Calculated properties

- gallium mononitride, germanium substituting for gallium paired with lithium substituting for gallium (GeGa–LiGa), charge +1, spin 1, about C1 symmetry, nucleus: Ga with 4 N at 1.93 to 1.95 Å, 3.88 Å from the atom with the most spin: PBEsol on HSE06 geometries (remark: the isotropic part lacks core polarization) A_iso(⁶⁹Ga) -36.3 MHz, dipolar hyperfine coupling T(⁶⁹Ga) (A∥ = A_iso + 2T) 1.26 MHz
- β-Ga2O3 (C2/m), F on O's site next to Li on Ga's site, charge +2, spin 3/2, on the Ga site with 4 O at a mean 1.84 Å and the O site with 4 Ga at a mean 2.01 Å, about Cs symmetry, nucleus: Ga with 6 O at 1.93 to 2.06 Å, 4.4 Å from the atom with the most spin, mean of 2 alike: hybrid DFT (HSE06) (remark: the ground state is unsure; the isotropic part lacks core polarization) A_iso(⁶⁹Ga) -18.5 MHz, dipolar hyperfine coupling T(⁶⁹Ga) (A∥ = A_iso + 2T) -0.19 MHz
- gallium monoarsenide, titanium interstitial (Ti_i), charge +1, spin 3/2, about Td symmetry, nucleus: Ga with 4 As at 2.45 to 2.46 Å, 4.71 Å from the atom with the most spin, mean of 12 alike: PBEsol on HSE06 geometries (remark: the isotropic part lacks core polarization) A_iso(⁶⁹Ga) 13.1 MHz, dipolar hyperfine coupling T(⁶⁹Ga) (A∥ = A_iso + 2T) 0.30 MHz
- ordered Hf0.5Zr0.5O2 (Pc, no. 7), gallium substituting for hafnium paired with an oxygen-site vacancy (GaHf–VO), polar orthorhombic phase, Hf and Zr in alternate (001) planes, charge -2, spin 1/2, on the O site with 2 Hf and 1 Zr at a mean 2.11 Å, about C1 symmetry, nucleus: Ga with 2 O at 1.97 to 2.04 Å, part of the defect, 3.05 Å from the atom with the most spin: hybrid DFT (HSE06) (remark: the isotropic part lacks core polarization) A_iso(⁶⁹Ga) 669 MHz, dipolar hyperfine coupling T(⁶⁹Ga) (A∥ = A_iso + 2T) 54.6 MHz
- aluminium nitride, gallium substituting for aluminum paired with germanium substituting for aluminum (GaAl–GeAl), charge 0, spin 1/2, about Cs symmetry, nucleus: Ga with 4 N at 1.93 to 1.98 Å, part of the defect, 3.21 Å from the atom with the most spin: hybrid DFT (HSE06) (remark: this charge is never the stable one; rough, as it's sensitive to the k-mesh; the isotropic part lacks core polarization) A_iso(⁶⁹Ga) 0.21 MHz, dipolar hyperfine coupling T(⁶⁹Ga) (A∥ = A_iso + 2T) 0.25 MHz
- gallium monophosphide, gallium-site vacancy paired with a hydrogen interstitial (V_Ga–H_i), charge -1, spin 1/2, about Cs symmetry, nucleus: Ga with 4 P at 2.34 to 2.39 Å, 5.83 Å from the atom with the most spin, mean of 2 alike: r²SCAN on HSE06 geometries (remark: the isotropic part lacks core polarization; in a test radical the isotropic part was over 25% off the all-electron value) A_iso(⁶⁹Ga) 31.6 MHz, dipolar hyperfine coupling T(⁶⁹Ga) (A∥ = A_iso + 2T) 4.79 MHz
- tetragonal rutile tin(IV) oxide, fluorine substituting for oxygen paired with gallium substituting for tin (FO–GaSn), charge +1, spin 1/2, about Cs symmetry, nucleus: Ga with 5 O at 1.89 to 2.18 Å, part of the defect, 2.18 Å from the atom with the most spin: r²SCAN on HSE06 geometries (remark: the isotropic part lacks core polarization; in a test radical the isotropic part was over 25% off the all-electron value) A_iso(⁶⁹Ga) -38.6 MHz, dipolar hyperfine coupling T(⁶⁹Ga) (A∥ = A_iso + 2T) -1.10 MHz
- monoclinic indium gallium zinc oxide (P2/m, no. 10), lithium substituting for zinc paired with a fluorine interstitial (Li_Zn–F_i), Ga and Zn ordered in rows, charge +1, spin 3/2, about C1 symmetry, nucleus: Ga with 5 O at 1.85 to 2.07 Å, 4.31 Å from the atom with the most spin: DD-PBE0 on HSE06 geometries (remark: the isotropic part lacks core polarization) A_iso(⁶⁹Ga) -38.4 MHz, dipolar hyperfine coupling T(⁶⁹Ga) (A∥ = A_iso + 2T) -1.03 MHz
- monoclinic ZrO2 (P21/c), F on O's site next to Ga on Zr's site, charge +1, spin 1/2, on the O site with 3 Zr at a mean 2.09 Å, about C1 symmetry, nucleus: Ga with 5 O at 1.90 to 2.12 Å, part of the defect, 2.12 Å from the atom with the most spin: DD-PBE0 on HSE06 geometries (remark: a lower, rearranged state exists; the isotropic part lacks core polarization) A_iso(⁶⁹Ga) -53.1 MHz, dipolar hyperfine coupling T(⁶⁹Ga) (A∥ = A_iso + 2T) -0.79 MHz